Compound  Space group  Theory  Intrinsic resistivity at 300 K [μΩ cm]
Ba1 Sr1 Zn1  F-43m  DFT (r2SCAN)  131.9
Mg2 Ru1 Zn1  Imm2  DFT (PBEsol)  20.1
Hf2 N4 Ti3  P-3m1  DFT (PBEsol)  42.0
CaPd7  Fm-3m  DFT (PBEsol)  14.8